Simulation summary

formula; space group; system; measured; functional; remark; result
NbScGe; P4/nmm; (001) surface, 7.4 Å thick layer; -; AM05; -; E_vac − E_F 2.03 eV
HfTaSi; P4/nmm; (100) surface, 9.5 Å film; -; SCAN+rVV10; -; calculated bandgap energy 0.00 eV
Ir8AgPtCu2; Imm2; -; -; LDA; doubtful: it includes the strain energy of another functional's geometry; Ir₄AgCu–Ir₄PtCu mixing energy (Amm2 endmembers as reference) -1.204 meV per atom
Cs2SiH6; Fm-3m; -; -; N12; -; harmonic mean of the directional hole effective masses 1.962 m_e
ordered CdSe₀.₃₇₅Te₀.₆₂₅; Cm; neutral Cd-site vacancy (site 4 of 5), 32-atom supercell; -; MGGAC; doubtful: the moment doesn't fit the electron count, so bands are partly filled on this k-mesh; "total magnetization of the cell 1.511 Bohr magnetons; maximum site-projected spin moment 0.325 Bohr magnetons"
CoAl3; Cmcm; neutral Co vacancy, 24-atom cell; -; WC; -; N(E) within ~0.4 eV of E_F 0.326 states/eV per atom
Ni₈ZrLaB₂; P6/mmm; neutral B-site vacancy, 36-atom supercell; -; r²SCAN+rVV10; -; N(E) within ~0.4 eV of E_F 0.593 states/eV per atom
Ga-III; -; (110) surface, 6.0 Å thick layer; bulk Ga (Cmce): band gap 0 eV (a metal, no gap); LDA; -; calculated bandgap energy 0.00 eV